bare Ru(0001), surface Ru atom (bonded to 9 Ru, and to N of the adsorbate; 0.1 Å above the adsorbate-free surface's top heavy atom; one of 2 alike) beside intact adsorbed NH2, coverage 0.99 per nm²
functional: r2SCAN on r2SCAN+rVV10 geometries
Bader charge of Ru (ground state): 0.14 e
Bader charge of Ru (with the core hole, counting its charge): -0.16 e